ordered Zr0.5Ti0.5Si [Pmmm] | DFT-LDA | formation energy -0.6 eV/atom
ordered Ta0.5Nb0.5Pd3 [Pmm2], 1:1 superlattice | DFT-LDA (remark: doubtful: it includes the strain energy of another functional's geometry) | formation energy -0.5 eV/atom
Co4Rh [I4/m] | GGA-PBEsol | formation energy 0.1 eV/atom
PtSnZr2 [Amm2], 1:1 superlattice | GGA-PBEsol | formation energy -0.7 eV/atom